DFT results

Compound, Case, Theory, Remark, Result
"magnesium and tantalum co-doped AlN, hexagonal BN-like polymorph with planarity enforced, 25% and 12.5% of cation sites respectively", "in-plane lattice fixed to that of wurtzite (0001) at -1% biaxial strain, one Al30Mg12Ta6N48 special quasirandom structure", r²SCAN+rVV10, -, effective coordination number of aluminum 3.6; mean bond length around Al 1.831 Å; effective coordination number of tantalum 4.0; mean bond length around Ta 1.938 Å; effective coordination number of magnesium 3.7; mean bond length around Mg 1.955 Å
wurtzite AlN with Be on 25% of the cation sites and Sn on 25% of the cation sites, "stress-free, one quasi-random Al24Be12Sn12N48 cell", r²SCAN+rVV10, -, effective coordination number of aluminum 4.0; mean bond length around Al 1.893 Å; effective coordination number of beryllium 3.7; mean bond length around Be 1.799 Å; effective coordination number of tin 4.0; mean bond length around Sn 2.048 Å
wurtzite AlN with silicon substituted on 6.25% of cation sites and a compensating cation-vacancy concentration of 2.08% of cation sites, "(0001) film, -2% epitaxial strain, one Al44Si3N48 SQS supercell", r²SCAN+rVV10, -, effective coordination number of aluminum 4.0; mean bond length around Al 1.867 Å; effective coordination number of silicon 3.9; mean bond length around Si 1.749 Å; effective coordination number of nitrogen 3.9; mean bond length around N 1.857 Å
La-doped wurtzite Al0.67Sc0.33N with La on 16.7% of cation sites, "(0001) film, +3% epitaxial strain, one Al24Sc16La8N48 SQS supercell", r²SCAN+rVV10, -, effective coordination number of aluminum 3.9; mean bond length around Al 1.939 Å; effective coordination number of scandium 4.1; mean bond length around Sc 2.138 Å; effective coordination number of lanthanum 4.3; mean bond length around La 2.402 Å
"calcium- and hafnium-codoped wurtzite AlN, with 16.7% and 16.7% of cation sites occupied, respectively", "(0001) film, +3% epitaxial strain, one Al32Ca8Hf8N48 SQS supercell", r²SCAN+rVV10, -, effective coordination number of aluminum 3.8; mean bond length around Al 1.931 Å; effective coordination number of calcium 4.3; mean bond length around Ca 2.316 Å; effective coordination number of hafnium 4.0; mean bond length around Hf 2.069 Å
"Sc-doped layered hexagonal AlN (16.7% of cation sites, layers held flat)", "in-plane lattice fixed to that of wurtzite (0001) at 0% biaxial strain, one Al40Sc8N48 special quasirandom structure", r²SCAN+rVV10, -, effective coordination number of aluminum 3.5; mean bond length around Al 1.838 Å; effective coordination number of scandium 4.4; mean bond length around Sc 2.025 Å; effective coordination number of nitrogen 3.5; mean bond length around N 1.860 Å
wurtzite-structure AlN, "(0001)-oriented film, 0% biaxial strain", r²SCAN+rVV10, -, effective coordination number of aluminum 4.0; mean bond length around Al 1.889 Å; effective coordination number of nitrogen 4.0; mean bond length around N 1.889 Å
perovskite-phase GdAlO3, unstressed Pnma phase, r²SCAN+rVV10, not checked against measurements, Al effective coordination number 6; largest aluminum shift from the ideal position 0.00 Å; largest oxygen shift from the ideal position 0.41 Å